First-principles data

When Bi2 Pt1 Te4 (R-3m) is calculated with r2SCAN+D4, the magnetic moment is 0.00 μB per atom.
When Rb3As4OCl6F7 (P1) is calculated with HSE06 hybrid DFT (remark: without LO-TO splitting), the highest zone-center phonon is 798 cm⁻¹.
We ran r2SCAN meta-GGA on UB12 (Fm-3m) and found that its density is 5.91 g/cm³, its energy above competing phases is -62 meV/atom, its cohesive energy is 6.41 eV/atom and its states at Fermi level is 0.24 per eV per atom. When UB12 (Fm-3m) is measured, the density is 5.86 g/cm³ (cubic, theoretical density).
We ran Boltzmann equation in the hybrid HSE06 on CsCuPTeSe2 (P21/c) (temperature: 300) and found that its mean width of the phonons, as a share of their frequency, at 300 K by the Boltzmann equation in HSE06 is 8.30 %.
When Ba1 O3 V1 (P6_3/mmc) is calculated with r2SCAN meta-GGA, the shear modulus is 73 GPa and the Young's modulus is 186 GPa.
When C4 Mo1 Sc2 V1 (P6_3/mmc) is calculated with r2SCAN meta-GGA, the volume is 10.9 Å³ per atom.
We ran Boltzmann equation in r2SCAN+rVV10 on Hg1 Sn6 (Cmcm) (temperature: 300) and found that its mean lattice thermal conductivity at 300 K by the Boltzmann equation in r2SCAN is 1.39 W/(m K), its lattice thermal conductivity in its worst direction at 300 K by the Boltzmann equation in r2SCAN is 0.82 W/(m K), its ratio of the best direction's lattice thermal conductivity to the worst's at 300 K by the Boltzmann equation in r2SCAN is 2.46, its mean width of the phonons, as a share of their frequency, in r2SCAN with dispersion forces at 300 K is 4.5 % and its share of the lattice thermal conductivity that is tunnelling between modes at 300 K by the Boltzmann equation in r2SCAN is 5.62 %.
We ran r2SCAN meta-GGA on B4 C3 Ti5 (Cmmm) and found that its magnetic moment is 0.00 μB per atom.
When Al7 Mg1 O1 (P4/nmm) is calculated with r2SCAN meta-GGA, the formation energy is -0.55 eV per atom.
We ran HSE06 hybrid DFT on Co4 La1 Sb9 Sn3 (R3) and found that its computed least direct gap is 0.76 eV.
When an Os4 Sc1 Zr3(100) slab (Im-3m) is calculated with GGA-PBEsol, the work function is 4.01 eV.
We ran HSE06 hybrid DFT on sulvanite-type Cu3TaSe4 and found that its computed least direct gap is 3.02 eV.
When Cs2LaS2 (R-3m) is calculated with vdW-DF3-opt2, the density is 3.81 g/cm³, the energy above competing phases is 32 meV/atom and the states at Fermi level is 0.51 per eV per atom.
We ran Meep, on r2SCAN on IrB (P-6m2) and found that its contrast of the mask's dense lines is 98.3 % and its mask's difference in best focus between two pitches is 5.9 nm.
We ran GGA-PBEsol on Ag3 Mg1 Y4 (Im-3m) and found that its magnetic moment is 0.00 μB per atom.
We ran r2SCAN+rVV10 on Ca2 Nb1 O6 Ti1 (R-3) and found that its magnetic moment is 0.00 μB per atom.
When Ba1 Na1 O12 Rb3 W3 (Ia-3) (temperature: 300) is calculated with Boltzmann equation in PET-MAD, on a structure that the potential relaxed and DFT didn't, the mean width of the phonons, as a share of their frequency, at 300 K by the Boltzmann equation in a learned potential is 8.80 %.
When Al2 Ca3 O6 (I4/mmm) is calculated with r2SCAN+rVV10, the formation energy is -3.31 eV per atom. Experiment gives Al2 Ca3 O6 (Pa-3) a formation enthalpy of -861 kcal/mol (298 K).
When P2 Sr1 Th1 (R-3m) is calculated with r2SCAN+rVV10, the bulk modulus is 73 GPa.
When ThTeS (R3m) is calculated with HSE06+D3, the magnetic moment is 0.00 μB per atom.
When Fe2 O5 Ti1 (Cc) is calculated with r2SCAN+U, the lowest optical vibration at Γ is 154 cm⁻¹.
When F2 I1 Sb1 (Pca2_1) is calculated with HSE06 hybrid DFT, the computed least direct gap is 3.68 eV and the computed band gap with spin-orbit coupling is 3.11 eV.
When Th3N4 (I-43d) is calculated with r2SCAN meta-GGA, the density is 11.21 g/cm³, the energy above competing phases is 106 meV/atom and the cohesive energy is 7.00 eV/atom. When Th3N4 (rhombohedral, R-3m) is measured, the density is 10.5 g/cm³ (theoretical density).
When Ba10 O9 (P4/mmm) is calculated with r2SCAN+rVV10, the magnetic moment is 0.00 μB per atom.